Simulation summary

With r2SCAN+D4, we obtain for BiSb₄Te₂ in C2/m a formation energy per atom of -0.08 eV/atom.
Calculations on Th₂RbSb₃ in P-3m1 with r2SCAN+rVV10 yield a formation energy per atom of -0.94 eV/atom.
Calculations on AsON in Pmn2₁ with r2SCAN+rVV10 yield a formation energy per atom of -0.24 eV/atom.
With r2SCAN+rVV10, we obtain for Ta₃AgS₆ in P6₃/mcm a formation energy per atom of -1.08 eV/atom.
With r2SCAN, we obtain for Al₂SrGe₂ in P6₃/mmc a formation energy per atom of -0.46 eV/atom.
With r2SCAN, we obtain for AlMn₈Si₇N₁₆ in I-4 a formation energy per atom of -1.03 eV/atom.
With r2SCAN+rVV10, we obtain for Re₄V₂Ta₄O₂₉ in R32 a formation energy per atom of -2.29 eV/atom.
Calculations on YSi2 in Cmcm with r2SCAN yield a formation energy per atom of -0.51 eV/atom.
Calculations on AuCo₃₅Y₁₂B₂₄ in Cmmm with r2SCAN yield a formation energy per atom of -0.39 eV/atom.
With r2SCAN, we obtain for GdCaO₂ in R-3m a formation energy per atom of -3.06 eV/atom.
With r2SCAN, we obtain for Hf₅InLa₃Se₃S₁₀ in C2/m a formation energy per atom of -1.91 eV/atom.
Calculations on Fe3Sn in Pm-3m with r2SCAN yield a formation energy per atom of 0.10 eV/atom.
Calculations on ordered Hf₂.₅Zr₁.₅AsN₄Te in P3m1 with r2SCAN yield a formation energy per atom of -1.60 eV/atom.
Calculations on VSn₂InHg₄Rb₈Te₁₆ in P-42m with r2SCAN+rVV10 yield a formation energy per atom of -0.70 eV/atom.
With PBEsol, we obtain for InW₈V in I4/mmm a formation energy per atom of 0.03 eV/atom.
Calculations on Ni23OsSi8 in P4/mmm with r2SCAN yield a formation energy per atom of -0.40 eV/atom.